Computed values

| Formula | Case | Method | Remark | Result |
|---|---|---|---|---|
| the reaction Mo(PhEt)* + O* → Mo* + cyclo[C(CH2CH3)CHCH(O)CHCHCH]* on Mo(111) | PhEt: ethylbenzene | harmonic transition-state theory on RPBE//rev-vdW-DF2 | the saddle is only one stage's, and another may be higher; DFT didn't follow the whole path; an earlier saddle may be higher | log10 of the forward rate constant in s⁻¹ at 200 °C, per site at unit coverages -16.0; log10 of the forward rate constant in s⁻¹ at 300 °C, per site at unit coverages -11.0; log10 of the forward rate constant in s⁻¹ at 400 °C, per site at unit coverages -7.5; lg(k_rev/s⁻¹) at 300 °C, site-normalised, unit coverages 7.2 |
| elementary step SiH₃N(C(CH₃)(NCH₃))(CH₃)* → SiH₃* + Me-amd* over Si-terminated RhSi(011) (structure type MnP, b < a < c setting) | Me-amd: N,N'-dimethylacetamidinate | harmonic transition-state theory on optB88-vdW//rev-vdW-DF2 | the same calculation in rev-vdW-DF2 missed its lab check on barriers; a lower path, on which other bonds change too, may exist; it probably has a faster way to split; only an estimate, as no saddle converged | log10 kf(200 °C) in s⁻¹ 6.8; log10 kf(300 °C) in s⁻¹ 7.9; log10 kf(400 °C) in s⁻¹ 8.6; lg(k_rev/s⁻¹) at 300 °C, site-normalised, unit coverages -0.7; log10 of the reactive sticking coefficient at 300 °C 0.0 |
| CH₂CNC* → CH₂C* + CN* on Rh(111) | - | harmonic transition-state theory on RPBE//rev-vdW-DF2 | - | log10 kf(200 °C) in s⁻¹ 8.1; log10 kf(300 °C) in s⁻¹ 9.1; log10 kf(400 °C) in s⁻¹ 9.7; lg(k_rev/s⁻¹) at 300 °C, site-normalised, unit coverages 3.4 |
| the reaction NbH3Cp2* → NbH2Cp2* + H* on Si-terminated NbSi2(10-12) precovered with 4.9 I per nm² | 2.05 nm² cell | harmonic transition-state theory on RPBE//rev-vdW-DF2 | the surface itself rearranges; the barrier may be far too high, as the path may not begin at the reactant's lowest pose; the layer rearranges into a higher form than its reference, and a lower one may exist; may be too fast, as any rise to the separated fragments isn't counted; the reactant is unbound in this method, so this means little | log10 kf(200 °C) in s⁻¹ -16.3; log10 kf(300 °C) in s⁻¹ -11.5; log10 kf(400 °C) in s⁻¹ -8.1 |
| step in which adsorbed WO₂Cl₂ and adsorbed B react to give adsorbed WO₂Cl and adsorbed BCl on W(110) | - | harmonic transition-state theory on RPBE//rev-vdW-DF2 | a pose with a barely broken bond is lower | log10 of the forward rate constant in s⁻¹ at 200 °C, per site at unit coverages 10.4; log10 of the forward rate constant in s⁻¹ at 300 °C, per site at unit coverages 10.8; log10 of the forward rate constant in s⁻¹ at 400 °C, per site at unit coverages 11.1 |
| SiHCl₂_ads → SiHCl_ads + Cl_ads on silicon-terminated tetragonal MoSi₂(112) | - | harmonic transition-state theory on optB88-vdW//rev-vdW-DF2 | the same calculation in rev-vdW-DF2 missed its lab check on barriers; no saddle, as the path falls straight to the products | log10 kf(200 °C) in s⁻¹ 9.8; log10 kf(300 °C) in s⁻¹ 10.2; log10 kf(400 °C) in s⁻¹ 10.6; lg(k_rev/s⁻¹) at 300 °C, site-normalised, unit coverages 7.6 |
| elementary step *SiI₃N(C(CH₃)(NCH(CH₃)₂))(CH(CH₃)₂) → *iPr-amd + *SiI₃ on δ-Ni₂Si(100) (Ni-terminated, axes b < a < c) | iPr-amd: N,N'-diisopropylacetamidinate | harmonic transition-state theory on rev-vdW-DF2 | this method missed its lab check on barriers; a lower, chelated state may have been missed; the path may rise further; only an estimate, as no saddle converged; further bonds break past the saddle | log10 kf(200 °C) in s⁻¹ 11.7; log10 kf(300 °C) in s⁻¹ 11.8; log10 kf(400 °C) in s⁻¹ 11.8 |
| OSiO* → SiO* + O* on Ir(111) | - | harmonic transition-state theory on RPBE//rev-vdW-DF2 | - | log10 kf(200 °C) in s⁻¹ 4.7; log10 kf(300 °C) in s⁻¹ 6.3; log10 kf(400 °C) in s⁻¹ 7.4; lg(k_rev/s⁻¹) at 300 °C, site-normalised, unit coverages 6.1 |
| step in which adsorbed RuHCl₃ and adsorbed H react to give adsorbed RuCl₃ and adsorbed H₂ on Ru(0001) | - | harmonic transition-state theory on RPBE//rev-vdW-DF2 | only an estimate, as no saddle converged; further bonds break past the saddle | log10 of the forward rate constant in s⁻¹ at 200 °C, per site at unit coverages 4.4; log10 of the forward rate constant in s⁻¹ at 300 °C, per site at unit coverages 6.5; log10 of the forward rate constant in s⁻¹ at 400 °C, per site at unit coverages 8.0; lg(k_rev/s⁻¹) at 300 °C, site-normalised, unit coverages 12.1 |
| the reaction MoNCl* + H* → MoN* + HCl* on Mo/N-terminated β-Mo2N(001) | - | harmonic transition-state theory on optB88-vdW//rev-vdW-DF2 | the same calculation in rev-vdW-DF2 missed its lab check on barriers; probably too high; only an estimate, as no saddle converged | log10 of the forward rate constant in s⁻¹ at 200 °C, per site at unit coverages -29.6; log10 of the forward rate constant in s⁻¹ at 300 °C, per site at unit coverages -21.9; log10 of the forward rate constant in s⁻¹ at 400 °C, per site at unit coverages -16.5; lg(k_rev/s⁻¹) at 300 °C, site-normalised, unit coverages -0.5 |
| SiClF* → SiCl* + F* on the Si-terminated C54-TiSi₂(111) surface | - | harmonic transition-state theory on optB88-vdW//rev-vdW-DF2 | the same calculation in rev-vdW-DF2 missed its lab check on barriers | log10 kf(200 °C) in s⁻¹ 3.7; log10 kf(300 °C) in s⁻¹ 5.2; log10 kf(400 °C) in s⁻¹ 6.4; lg(k_rev/s⁻¹) at 300 °C, site-normalised, unit coverages 8.7 |
| reaction Co(CO)3(NO)* → Co(CO)3* + NO* on Co/Si-terminated CoSi(100) precovered with 6.8 Cl per nm² | simulation cell of 1.17 nm² in the surface plane | harmonic transition-state theory on RPBE//rev-vdW-DF2 | the surface itself rearranges; a bond is so stretched that an adsorbate may be little more than its pieces; the layer rearranges into a higher form than its reference, and a lower one may exist; may be too fast, as any rise to the separated fragments isn't counted; the reactant is unbound in this method, so this means little | log10 kf(200 °C) in s⁻¹ 0.8; log10 kf(300 °C) in s⁻¹ 2.9; log10 kf(400 °C) in s⁻¹ 4.4 |
| reaction Ru(tmm)(CO)* → Ru(CO)* + tmm* on Ru/Si-terminated CsCl-type RuSi(110) | tmm: trimethylenemethane | harmonic transition-state theory on r2SCAN+rVV10//rev-vdW-DF2 | the same calculation in rev-vdW-DF2 missed its lab check on barriers; the barrier may be too low, as DFT didn't follow the whole path; DFT didn't follow the whole path | log10 kf(200 °C) in s⁻¹ -7.2; log10 kf(300 °C) in s⁻¹ -3.6; log10 kf(400 °C) in s⁻¹ -1.1; lg(k_rev/s⁻¹) at 300 °C, site-normalised, unit coverages 4.8 |
| cyclo[CH(SiI₂)CHCHCHCH]* → cyclo[CH(SiI)CHCHCHCH]* + I* on Si-terminated PtSi(011) (b < a < c) | - | harmonic transition-state theory on optB88-vdW//rev-vdW-DF2 | the same calculation in rev-vdW-DF2 missed its lab check on barriers | log10 kf(200 °C) in s⁻¹ 8.0; log10 kf(300 °C) in s⁻¹ 8.9; log10 kf(400 °C) in s⁻¹ 9.4; lg(k_rev/s⁻¹) at 300 °C, site-normalised, unit coverages 5.9 |
| reaction Al(C2H5)(Cp)* → Al(Cp)* + C2H5* on Al/Co-terminated CoAl(110) | - | harmonic transition-state theory on optB88-vdW//rev-vdW-DF2 | the same calculation in rev-vdW-DF2 missed its lab check on barriers | log10 kf(200 °C) in s⁻¹ 0.2; log10 kf(300 °C) in s⁻¹ 2.2; log10 kf(400 °C) in s⁻¹ 3.6; lg(k_rev/s⁻¹) at 300 °C, site-normalised, unit coverages 3.7 |
| elementary step CH₂CHCCH* → CH₂CHCC* + H* at the Al/Rh-terminated (110) surface of RhAl | - | harmonic transition-state theory on optB88-vdW//rev-vdW-DF2 | the same calculation in rev-vdW-DF2 missed its lab check on barriers | log10 kf(200 °C) in s⁻¹ 3.5; log10 kf(300 °C) in s⁻¹ 5.5; log10 kf(400 °C) in s⁻¹ 6.9; lg(k_rev/s⁻¹) at 300 °C, site-normalised, unit coverages 5.9; log10 of the reactive sticking coefficient at 300 °C 0.0 |
| elementary step CH₂N* → CH₂* + N* at the Al/Ir-terminated (110) surface of IrAl | - | harmonic transition-state theory on RPBE//rev-vdW-DF2 | - | log10 kf(200 °C) in s⁻¹ -8.3; log10 kf(300 °C) in s⁻¹ -4.5; log10 kf(400 °C) in s⁻¹ -1.8; lg(k_rev/s⁻¹) at 300 °C, site-normalised, unit coverages 2.4 |
| the reaction SiF* → F* + Si* on Si-terminated Mo5Si3(110) | - | harmonic transition-state theory on rev-vdW-DF2 | this method missed its lab check on barriers; the saddle has no imaginary mode on a rigid slab | log10 kf(200 °C) in s⁻¹ 1.1; log10 kf(300 °C) in s⁻¹ 3.1; log10 kf(400 °C) in s⁻¹ 4.5; lg(k_rev/s⁻¹) at 300 °C, site-normalised, unit coverages 7.5 |
| surface reaction Ta(NH₂)Br₃* → TaBr₃* + NH₂* on the N termination of ε-phase TaN(101̄1) | - | harmonic transition-state theory on RPBE//rev-vdW-DF2 | an earlier saddle may be higher; further bonds break past the saddle | log10 kf(200 °C) in s⁻¹ 8.8; log10 kf(300 °C) in s⁻¹ 9.6; log10 kf(400 °C) in s⁻¹ 10.2; lg(k_rev/s⁻¹) at 300 °C, site-normalised, unit coverages 5.2 |
| CH₃C(CH)CH₂* → CH₃C(C)CH₂* + H* on the Al-terminated RuAl(100) surface | - | harmonic transition-state theory on rev-vdW-DF2 | this method missed its lab check on barriers | log10 kf(200 °C) in s⁻¹ 2.9; log10 kf(300 °C) in s⁻¹ 4.6; log10 kf(400 °C) in s⁻¹ 5.8; lg(k_rev/s⁻¹) at 300 °C, site-normalised, unit coverages 7.3 |
| Co(c-CCHCHCHCH)* → Co* + c-CCHCHCHCH* on Co(0001) | - | harmonic transition-state theory on r2SCAN+rVV10//rev-vdW-DF2 | the same calculation in rev-vdW-DF2 missed its lab check on barriers; the saddle has no imaginary mode on a rigid slab; its magnetic state may differ from rev-vdW-DF2's | log10 kf(200 °C) in s⁻¹ 5.5; log10 kf(300 °C) in s⁻¹ 6.8; log10 kf(400 °C) in s⁻¹ 7.7; lg(k_rev/s⁻¹) at 300 °C, site-normalised, unit coverages 11.9 |
| SiH₃SiH₂* fragmentation step giving SiH₃* + SiH₂* on a NiSi(111) slab with an Ni/Si mixed termination | - | harmonic transition-state theory on r2SCAN+rVV10//rev-vdW-DF2 | the same calculation in rev-vdW-DF2 missed its lab check on barriers; the saddle has no imaginary mode on a rigid slab; an earlier saddle may be higher | log10 kf(200 °C) in s⁻¹ 11.1; log10 kf(300 °C) in s⁻¹ 11.2; log10 kf(400 °C) in s⁻¹ 11.2; lg(k_rev/s⁻¹) at 300 °C, site-normalised, unit coverages 5.6 |
| elementary step AlH(CH₃)Cl* → AlH(CH₃)* + Cl* on the Al-terminated (110) surface of γ-TiAl | - | harmonic transition-state theory on r2SCAN+rVV10//rev-vdW-DF2 | the same calculation in rev-vdW-DF2 missed its lab check on barriers; the slab's lower magnetic state isn't used | log10 kf(200 °C) in s⁻¹ 9.9; log10 kf(300 °C) in s⁻¹ 10.4; log10 kf(400 °C) in s⁻¹ 10.8; lg(k_rev/s⁻¹) at 300 °C, site-normalised, unit coverages 11.9; log10 of the reactive sticking coefficient at 300 °C 0.0 |
| the reaction cyclo[CH2CH2CH2CHCH]* → cyclo[CH2CH2CHCHCH]* + H* on Al/Ni-terminated NiAl(110) | - | harmonic transition-state theory on RPBE//rev-vdW-DF2 | the reactant is unbound in this method, so this means little | log10 kf(200 °C) in s⁻¹ -2.2; log10 kf(300 °C) in s⁻¹ 0.2; log10 kf(400 °C) in s⁻¹ 2.0 |
| OSiO* → SiO* + O* on the Si-terminated CoSi₂(111) surface | - | harmonic transition-state theory on r2SCAN+rVV10//rev-vdW-DF2 | the same calculation in rev-vdW-DF2 missed its lab check on barriers | log10 kf(200 °C) in s⁻¹ -3.0; log10 kf(300 °C) in s⁻¹ -0.1; log10 kf(400 °C) in s⁻¹ 1.9; lg(k_rev/s⁻¹) at 300 °C, site-normalised, unit coverages 11.1 |
| CH₃CH(CH₃)NCHCNC(CH₂)CH₃(ads) → CH₃CH(CH₃)NCHC(ads) + CH₃C(CH₂)N(ads) on NiSi₂(111) with Si termination | - | harmonic transition-state theory on RPBE//rev-vdW-DF2 | - | log10 kf(200 °C) in s⁻¹ 2.2; log10 kf(300 °C) in s⁻¹ 4.1; log10 kf(400 °C) in s⁻¹ 5.5; lg(k_rev/s⁻¹) at 300 °C, site-normalised, unit coverages 2.7 |
| elementary step CH₂CN* → CHCN* + H* at the N/Ti-terminated (100) surface of TiN | - | harmonic transition-state theory on r2SCAN+rVV10//rev-vdW-DF2 | the same calculation in rev-vdW-DF2 missed its lab check on barriers | log10 kf(200 °C) in s⁻¹ -5.1; log10 kf(300 °C) in s⁻¹ -2.0; log10 kf(400 °C) in s⁻¹ 0.2; lg(k_rev/s⁻¹) at 300 °C, site-normalised, unit coverages 6.5 |
| the reaction SiH3I* → SiH3* + I* on Si-terminated TaSi2(10-12) | - | harmonic transition-state theory on r2SCAN+rVV10//rev-vdW-DF2 | the same calculation in rev-vdW-DF2 missed its lab check on barriers; it probably has a faster way to split; the saddle is mainly another motion than the bond's breaking | log10 kf(200 °C) in s⁻¹ 10.6; log10 kf(300 °C) in s⁻¹ 10.8; log10 kf(400 °C) in s⁻¹ 11.0; log10 of the reactive sticking coefficient at 300 °C -1.3 |
| surface step Ti(CH₃NCH₂)(ads) → Ti(ads) + CH₃NCH₂(ads) on Ti₅Si₃(0001) with mixed Si/Ti termination | - | harmonic transition-state theory on RPBE//rev-vdW-DF2 | its magnetic state may differ from rev-vdW-DF2's | log10 kf(200 °C) in s⁻¹ 5.3; log10 kf(300 °C) in s⁻¹ 6.6; log10 kf(400 °C) in s⁻¹ 7.6 |
| reaction Ir(cyclo[CCH2CH2CHCHCH2CH2CH])(EtCp)* → Ir(EtCp)* + cyclo[CCH2CH2CHCHCH2CH2CH]* on Si-terminated IrSi(011) (axes b < a < c) | - | harmonic transition-state theory on optB88-vdW//rev-vdW-DF2 | the same calculation in rev-vdW-DF2 missed its lab check on barriers; the path may rise further; the barrier may be far too high, as the path may not begin at the reactant's lowest pose; only an estimate, as no saddle converged | log10 kf(200 °C) in s⁻¹ 1.0; log10 kf(300 °C) in s⁻¹ 3.5; log10 kf(400 °C) in s⁻¹ 5.2; lg(k_rev/s⁻¹) at 300 °C, site-normalised, unit coverages -2.7 |
| the reaction CH2NH* → CH2N* + H* on Si-terminated tetragonal WSi2(112) | - | harmonic transition-state theory on optB88-vdW//rev-vdW-DF2 | the same calculation in rev-vdW-DF2 missed its lab check on barriers | log10 kf(200 °C) in s⁻¹ 1.3; log10 kf(300 °C) in s⁻¹ 3.3; log10 kf(400 °C) in s⁻¹ 4.7; lg(k_rev/s⁻¹) at 300 °C, site-normalised, unit coverages -0.1; log10 of the reactive sticking coefficient at 300 °C 0.0 |